| Compound | Space group | Case | Method | Remark | Result |
|---|---|---|---|---|---|
| Ti4AlCN2 | P6_3/mmc | P on the N site, 8.33% P-doped | DFT-r2SCAN | - | a-axis lattice constant 3.034 Å; c-axis lattice parameter 23.54 Å; ⟨d⟩ from the doped site to its 6 NNs 2.303 Å; relative change in volume per atom 2.366 % |
| CuInHfO4 | Pmc21 | La substituting for Hf, 1 in 4 | DFT-PBEsol | - | density of states within about 0.4 eV of the Fermi energy 0.185 states/eV per atom |
| Ba4AgIn | P4/mmm | (101) facet, 7.9 Å slab | DFT-HSE06 | - | work function 2.37 eV |
| NiGaF6 | R-3 | (10-10) facet, 5.6 Å slab | DFT-HSE06 | doubtful: this k-mesh is coarse for a metal | conduction band minimum below the vacuum level 7.86 eV |
| MoAl4 | Cm | - | OFR2 | - | density of states within about 0.4 eV of the Fermi energy 0.361 states/eV per atom |
| Ti2Cr2GaS8 | Imm2 | - | DFT-PBEsol | - | density of states within about 0.4 eV of the Fermi energy 0.345 states/eV per atom; spin polarization near EF -43.51 %; maximum site-projected spin moment 2.388 μ_B |
| ScHfTi2Sb2 | I4mm | - | SevenNet-l3i5 (machine-learned potential) | - | Voigt–Reuss–Hill shear modulus 38.62 GPa; aggregate Young's modulus Y (VRH) 102.7 GPa; elastic stiffness coefficient c11 140.1 GPa; elastic stiffness coefficient c12 94.59 GPa; elastic stiffness coefficient c13 71.45 GPa; elastic stiffness coefficient c33 148.0 GPa |
| Pd2AuSe3 | P-3m1 | - | DFT-PBEsol | - | density of states within about 0.4 eV of the Fermi energy 0.369 states/eV per atom |
| Au2InSn3 | P-6m2 | Zn on the Au site (next to 1 Au, 1 In and 6 Sn), 1 out of 12 | DFT-r2SCAN | doubtful | substitutional energy 0.32 eV |
| MnPt6Zn5 | Cmmm | (010) facet, 12.0 Å slab | DFT-HSE06 | not the ground state | density of states within about 0.2 eV of the Fermi energy 0.209 states/eV per atom; spin polarization near EF -8.71 %; maximum site-projected spin moment 4.274 μ_B |
| MoAl5 | C2/c | Au on the Al site (next to 10 Al and 2 Mo), 1 out of 30 | r²SCAN-L | doubtful: it includes the strain energy of another functional's geometry | substitutional energy -0.06 eV |
| ScRh2PtB | P2/m | Zn on the Pt site, 1 out of 6 | DFT (LDA) | doubtful: it includes the strain energy of another functional's geometry | substitutional energy 1.42 eV |
| ordered Ta0.75Nb0.25C | Pm-3m | - | PET-OMAD-S (machine-learned potential) | - | Voigt–Reuss–Hill shear modulus 148.9 GPa; aggregate Young's modulus Y (VRH) 383.1 GPa; highest Γ-point phonon frequency of the simulation cell 624.6 cm⁻¹; energy of mixing ΔE_mix (reference states: NbC and TaC, both in space group Fm-3m) -2.995 meV per atom; Voigt-Reuss-Hill Poisson ratio ν_VRH 0.286; polycrystalline longitudinal sound velocity 6.197 km s⁻¹ |
| InGa5Sb6 | P-4m2 | Cd on the Ga site (site 3 of 3), 1 out of 10 | DFT (LDA) | doubtful: it includes the strain energy of another functional's geometry | substitutional energy 0.67 eV |
| SrBe2PAs | I4mm | (100) facet, 7.4 Å slab | DFT-HSE06 | doubtful: the cells may differ in a second way, such as a distortion that only some of them made, so their differences needn't come from the stated change | VBM depth below vacuum 4.77 eV |
| Hf4NiGe | I422 | (100) surface, 12.9 Å film | DFT-PBEsol | - | density of states within about 0.2 eV of the Fermi energy 1.135 states/eV per atom |
| La2AgBi | P4/mmm | - | DFT-r2SCAN | - | a-axis lattice constant 5.370 Å; c-axis lattice parameter 4.194 Å |
| CaAu2GaAl | P4/nmm | (100) facet, 8.6 Å slab | MACE-MPA-0 (machine-learned potential) | - | γ_surf 0.79 J m-2 |
| CePdSb2 | P4/nmm | neutral Pd on the Sb site (8-fold site), 32-atom supercell | r²SCAN+SOC | doubtful: the average over energy may be far from the value at the Fermi level itself, and can even change the other way | density of states within about 0.4 eV of the Fermi energy 1.653 states/eV per atom |
| ordered Mg0.2Hg0.8Te | R3m | - | DFT-PBEsol | - | enthalpy of formation -0.28 eV atom⁻¹ |
| Y2PdGa2 | C2/m | (010) facet, 4.3 Å slab | BEEF-vdW | - | work function 3.66 eV |
| Hf2ZrSnS8 | C2/m | ultrathin sheet, thickness 1 layer | HSE12 | - | average electron effective mass 0.37 m_e |
| IrNiGe2 | Pmc2_1 | neutral Ge vacancy (next to 2 Ge, 2 Ir and 4 Ni), 32-atom supercell, referenced to the pure elements | DFT-r2SCAN | - | E_f 2.77 eV |
| La2Ir3PtSn4 | P-4m2 | neutral Sn vacancy (site 3 of 3), 30-atom supercell, referenced to the pure elements | DFT-HSE06 | doubtful: it includes the strain energy of another functional's geometry | E_f 2.94 eV |
| ScNbFeSiGe | Cm | - | DFT-HSE06 | doubtful: it includes the strain energy of another functional's geometry | enthalpy of formation -0.36 eV atom⁻¹ |
| ZrCl2I2 | C2/c | - | PET-OMat-S+D3(BJ) (machine-learned potential) | - | atomic volume 34.1 A^3/atom |
| Mg2AgInS4 | I-42m | Bi on the S site, 12.5% Bi-doped | DFT-PBEsol | doubtful | total spin moment ms of the cell 0.244 μ_B; maximum site-projected spin moment 0.068 μ_B |
| RuIr3Co2 | P-1 | - | DFT-r2SCAN | not the ground state; doubtful | atomic volume 13.2 A^3/atom |
| ordered In0.375Ga0.625N | Pm | neutral In vacancy (site 1 of 3), 32-atom supercell | DFT-HSE06 | - | calculated maximum bandgap in the neighbourhood of the Fermi energy 0.852 eV; calculated energy of the lowest unoccupied state relative to the highest occupied state 0.852 eV; total spin moment ms of the cell 3 μ_B; maximum site-projected spin moment 0.708 μ_B |
| Cu3Ga8Ge4 | C2 | - | PET-OMat-S (machine-learned potential) | - | enthalpy of formation 0.03 eV atom⁻¹ |
| Ti3Sn | Pm-3m | Na on the Sn site, 1 out of 8 | r²SCAN-L | doubtful: it includes the strain energy of another functional's geometry | substitutional energy 3.46 eV |
| AgSn2Sb | R-3m | Ge on the Sn site, 1 out of 14 | DFT-PBEsol | - | density of states within about 0.4 eV of the Fermi energy 0.441 states/eV per atom |